DFT results

rhombohedral LuSc₂F₉ (R3̄, No. 148) / HSE06+BSE (remark: doubtful) / ground-state direct-exciton binding energy 2.001 eV / lowest bright exciton energy 6.435 eV / n(589 nm) with excitonic effects 1.610
hexagonal Zr₄GeC₂As (P6̄m2, No. 187) / DFT-PBEsol / electrical resistivity at 300 K 25.5 μΩ·cm
W3Ge (P4/mmm) / DFT (r2SCAN) / formation energy from the elements 0.38 eV/atom
Tl4SiGe3P4 (Cm) / DFT (r2SCAN) / formation energy from the elements 0.14 eV/atom